Task: estimate the r2SCAN result for RhSn2 (Cmce) (at 600 K).
Answer: median MFP of heat-carrying phonons 14 nm, median group velocity of heat-carrying phonons 2.2 km s⁻¹ and median τ of heat-carrying phonons 4.6 ps

Q: What does r2SCAN give for Mg$_{2}$BN$_{2}$Cl (#61) (at a temperature of 600 K)?
A: The median MFP of heat-carrying phonons is 9.2 nm, the median group velocity of heat-carrying phonons is 3.4 km s⁻¹ and the median τ of heat-carrying phonons is 2.9 ps.

Q: What does r2SCAN give for PtCaSr$_{2}$O$_{6}$ (#14) (at a temperature of 600 K)?
A: The median MFP of heat-carrying phonons is 11 nm, the median group velocity of heat-carrying phonons is 2.7 km s⁻¹ and the median τ of heat-carrying phonons is 4.0 ps.

Q: What does r²SCAN+rVV10 give for RuMnSe$_{2}$ (#115) (at a temperature of 300 K)?
A: The median MFP of heat-carrying phonons is 59 nm, the median group velocity of heat-carrying phonons is 2.1 km s⁻¹ and the median τ of heat-carrying phonons is 24 ps.